Simulation summary

Formula  Space group  Functional  Result
ZrTi3  Pmm2  r2SCAN  4d-projected local density of states at the Fermi level per eV per zirconium atom 0.62; 3d-projected local density of states at the Fermi level per eV per titanium atom 0.85
hafnium copper carbide (Hf4CuC3)  P6_3/mmc, No. 194  r2SCAN  principal EFG component V_zz at the Cu site -4.44 ×10²¹ V/m²; Cu quadrupolar asymmetry parameter η_Q 0.00; Cu NQCC (absolute value) 23.6 MHz; position of the highest-frequency peak in the copper NQR spectrum 11.8 MHz
Pt5Zn6  Immm  r2SCAN  5d-projected local density of states at the Fermi level per eV per platinum atom 0.17; 3d-projected local density of states at the Fermi level per eV per zinc atom 0.007
ZrPdIn2 intermetallic  Cmcm, No. 63  r2SCAN  Pd NQCC (absolute value) 67.2 MHz; position of the highest-frequency peak in the palladium NQR spectrum 20.1 MHz; principal EFG component V_zz at the In site 7.07 ×10²¹ V/m²; In quadrupolar asymmetry parameter η_Q 0.40; In NQCC (absolute value) 132 MHz; position of the highest-frequency peak in the indium NQR spectrum 21.7 MHz